Ca4Au3Sb [I4/mmm], neutral Sb vacancy, 32-atom cell, from the pure elements
functional: DFT-PBEsol
remark: doubtful
formation energy: 1.9 eV